DFT results

formula	system	functional	Fe–N(ligand) WBI	WBI_min(Fe–OH2)	WBI_max(Fe–OH₂)
[Fe(C2H3N)(H2O)5]³⁺ dissolved in water	octahedral, sextet, ligand bound by 1 N; ligand, in any protonation state: acetonitrile	ωB97M-V/SMD//B3LYP-D4 with no outer waters	0.27	0.26	0.27